Calculated properties

* thermal ALD of RhAl on Al/Rh-terminated RhAl(110) from RhCp(CO)2, then Al(CH3)2Cl, then H2, doses: 10 Pa for 2 s then 100 Pa for 10 s then 100 Pa for 10 s, with 5 s purges: a mean-field microkinetic model on r2SCAN+rVV10//rev-vdW-DF2 (worse than guessing on published processes) (remark: this model missed its lab check; the model has no sink for the precursor's carbon, so any that stays limits growth; self-limited growth, off the film's composition, with solid Al2O3 favoured; the cycles swing, perhaps falsely, and their mean is taken) net Al growth per cycle at 100 °C 0.28 atoms/nm², net Rh growth per cycle at 100 °C 0.65 atoms/nm²